First-principles data

Nb monomer on Cu(110) by r2SCAN+rVV10 (remark: the adatom is metastable, as it's lower once it enters or rearranges the surface; functionals disagree on its spin) -> minimum adatom–Cu distance in the ground-state adsorption geometry 2.52 Å, vertical distance above the outermost atom of the clean surface, at the minimum-energy site 1.28 Å, QTAIM (Bader) charge at the minimum-energy site 0.75 e, Hirshfeld spin moment (absolute value) of the adsorbed atom at its global-minimum adsorption site 2.04 μ_B
single Cu adatom on the Cu/Al(111) surface alloy with 25% Cu in the top layer by r2SCAN+rVV10 (remark: the adatom is partly embedded, or the surface buckles under it; the added element's arrangement is assumed) -> minimum adatom–Cu distance in the ground-state adsorption geometry 2.32 Å, vertical distance above the outermost atom of the clean surface, at the minimum-energy site 0.70 Å, Hirshfeld spin moment (absolute value) of the adsorbed atom at its global-minimum adsorption site 0.00 μ_B